AsCF₅N₂OSe₂ (P2₁/c, #14)
functional: r²SCAN+D3(BJ)
remark: doubtful
hole conductivity effective mass (directional harmonic mean): 5.507 m₀

FeO₃Sc (R3̄c, #167)
functional: r2SCAN
E_onset (α = 10 μm⁻¹): 2.478 eV
reflectance R at λ = 589 nm: 22.67 %
n(589 nm): 2.815
optical constant k at λ = 589 nm: 0.081
n(193 nm): 1.819
optical constant k at λ = 193 nm: 1.335

ClEuF (P4/nmm, #129), +2% uniaxial strain along [001], other dimensions held
functional: PBEsol+SOC
largest local magnetic moment (spin contribution): 6.642 μB
maximum magnitude of the site-projected orbital moment: 0.052 μB

LaO₆PtSb (P312, #149), -2.4% biaxial strain in the (10-10) plane, other dimensions held
functional: HSE06
calculated bandgap energy: 4.34 eV

Al₅NbW₂ (P4/mmm, #123)
functional: r2SCAN
mass per unit volume: 8.011 g/cm^3
average distance from each atom to its closest neighbor: 2.760 Å
unit-cell edge length a: 3.903 Å
lattice parameter c: 8.103 Å
average distance from the Nb site to its 12 nearest neighbors: 2.811 Å

Hf5SnSi2 (I4/mcm)
functional: HSE06
calculated bandgap energy: 0.00 eV

As₃GaIn₄Sb₂ (Cm, #8), -1% biaxial strain in the (100) plane
functional: r2SCAN
strain-induced change in total energy: 2.066 meV/atom
mean in-plane stress (negative in compression): -1.089 GPa

MnTiW (I4mm, #107), -1% biaxial strain in the (110) plane
functional: mBEEF
atomic volume: 13.6 Å³/atom